r2SCAN gives CuHfWS4 in Imm2 a ΔHf of -1.0 eV atom⁻¹. GW (G0W0@r²SCAN) gives WHfZnO6 in Pbcn, No. 60 (start: r²SCAN) a calculated band gap of 5.3 eV.